Simulation summary

Ti3AuAl2 [Cmmm], (100) surface, 7.8 Å film
functional: SCAN+rVV10
work function: 4.17 eV

CsTbS2 [R-3m], (11-20) surface, 6.1 Å film
functional: DFT (PBEsol)
net magnetic moment: 1.50 μB per atom

Al3GaSSe4Te [Pm, monoclinic]
functional: DFT (PBEsol)
formation energy: -0.70 eV per atom

Al2Au4Mn [I4/mmm, tetragonal], Mn_i^0 center, 28-atom cell
functional: DFT (PBEsol)
largest shift of a host atom: 0.069 Å

Zr2Ti2As4Te3Se [C2]
functional: DFT (PBEsol)
formation energy: -0.89 eV per atom

tetragonal NbO4Y
functional: hybrid DFT (HSE06)
formation energy: -3.37 eV per atom

Mo2C, (11-20) film, about 10 Å thick, with Cr for the outermost Mo
functional: DFT (r2SCAN)
net magnetic moment: 0.66 μB per atom

Ti2FeIr [P4/mmm], neutral Fe-on-Ti antisite, 32-atom cell, from the pure elements
functional: MS0
remark: doubtful: it includes the strain energy of another functional's geometry
formation energy: 0.89 eV

Ni3Sn [I4/mmm, tetragonal]
functional: hybrid DFT (HSE06)
density of states within about 0.4 eV of the Fermi level: 0.416 states/eV per atom

rhombohedral BaO3Ti, Ge_O center, 1 in 21
functional: DFT (r2SCAN)
net spin moment of the cell: 2 μB
largest spin moment on one atom: 0.657 μB

CoCuF6 [R-3, rhombohedral], Ni_Co center, 1 in 4
functional: r2SCAN+rVV10
remark: doubtful: the cells may differ in a second way, such as a distortion that only some of them made, so their differences needn't come from the stated change
density of states within about 0.4 eV of the Fermi level: 0.222 states/eV per atom
spin polarisation near the Fermi level: -69.53 %

La3As2S [Immm]
functional: DFT (r2SCAN)
lattice constant a: 4.318 Å
lattice constant b: 6.101 Å
lattice constant c: 12.92 Å
density: 5.839 g/cm³
mean distance to the nearest neighbour: 3.048 Å
shortest distance between two atoms: 3.046 Å

Al2GaIn3P3Sb3 [Pmm2, orthorhombic]
functional: DFT (r2SCAN)
longitudinal speed of sound in a polycrystal: 4.721 km/s
transverse speed of sound in a polycrystal: 2.668 km/s
elastic Debye temperature: 294.1 K

Ba7Al13 [P-3m1]
functional: DFT (PBEsol)
density of states within about 0.4 eV of the Fermi level: 0.484 states/eV per atom

BaCaZnIn [F-43m]
functional: DFT (r2SCAN)
formation energy: -0.34 eV per atom

Be12Pd [I4/mmm, tetragonal], Ag_Pd center, 1 in 4
functional: hybrid DFT (HSE06)
density of states within about 0.4 eV of the Fermi level: 0.146 states/eV per atom